DFT results

| formula | space group | case | method | remark | polycrystalline longitudinal elastic wave velocity vl [km/s] | transverse acoustic velocity vT in polycrystalline form [km/s] | ΘD (elastic) [K] |
|---|---|---|---|---|---|---|---|
| Pt2VTeSe5 | Cm | - | DFT (PBEsol) | - | 3.099 | 1.746 | 210.8 |
| MnMo5 | Cmmm | - | HSE06 hybrid DFT | not the ground state | 6.113 | 3.183 | 426.6 |
| TaAgCu4 | F-43m | - | SevenNet-l3i5 (machine-learned potential) | - | 4.429 | 1.933 | 272.2 |
| Ca3CoO | Pm-3m | - | HSE06 hybrid DFT | doubtful | 5.535 | 3.264 | 382.0 |
| Rb2LiPF6 | Fm-3m | - | PET-MAD-S 1.6+D3(BJ) (machine-learned potential) | - | 4.564 | 2.507 | 346.6 |
| Ag4InBi | F-43m | - | SevenNet-l3i5 (machine-learned potential) | - | 2.797 | 1.065 | 129.4 |
| L10 FeAu | - | - | DFT (PBEsol) | - | 4.135 | 1.943 | 267.4 |
| Co2FePd | P4/nmm | - | DFT-LDA | - | 5.907 | 2.931 | 434.7 |
| Co2TaAl | P4/mmm | in the Ti2TaAl lattice | r2SCAN meta-GGA | - | 3.625 | 2.434 | 308.3 |
| Ti7AlN2 | Fm-3m | - | MACE-MPA-0 (machine-learned potential) | - | 7.540 | 4.223 | 577.6 |
| Fe2Al | P-3m1 | - | DFT (PBEsol) | - | 6.564 | 3.564 | 520.2 |
| MgSc2Co | P4/mmm | - | r2SCAN meta-GGA | - | 5.844 | 3.498 | 425.8 |
| Sc2RuIr | Fm-3m | - | MACE-MPA-0 (machine-learned potential) | - | 5.326 | 2.922 | 380.2 |
| Be3CdS4 | P-43m | - | PET-OMat-S (machine-learned potential) | - | 6.396 | 3.487 | 449.4 |
| LaLi5 | F-43m | - | PET-OMAD-S (machine-learned potential) | - | 3.230 | 1.457 | 169.4 |
| cubic antiperovskite Ca3GeO | - | - | DFT-LDA | - | 6.456 | 4.031 | 491.1 |